{"compound": "Nb2 Sc1 Si1", "space_group": "P4/mmm", "method": "BEEF-vdW", "density of states within about 0.2 eV of the Fermi level [states/eV per atom]": 0.844}
{"compound": "P2 Sc1 Ti2 Zr1", "space_group": "I4mm", "method": "DFT (PBEsol)", "density of states within about 0.2 eV of the Fermi level [states/eV per atom]": 0.721, "shear modulus (Hill average) [GPa]": 86.91, "Young's modulus (Hill average) [GPa]": 216.7, "elastic constant C11 [GPa]": 216.9, "elastic constant C12 [GPa]": 124.3, "elastic constant C13 [GPa]": 76.11}
{"compound": "Ba1 Ca1 N4", "space_group": "C2", "method": "DFT (PBEsol)", "density of states within about 0.2 eV of the Fermi level [states/eV per atom]": 0.457, "shear modulus (Hill average) [GPa]": 29.55, "Young's modulus (Hill average) [GPa]": 76.39, "Poisson's ratio (Hill average)": 0.292, "longitudinal speed of sound in a polycrystal [km/s]": 4.842, "transverse speed of sound in a polycrystal [km/s]": 2.623}
{"compound": "C1 Nb1 Zr2", "space_group": "Cmcm", "method": "hybrid DFT (HSE06)", "density of states within about 0.2 eV of the Fermi level [states/eV per atom]": 0.680}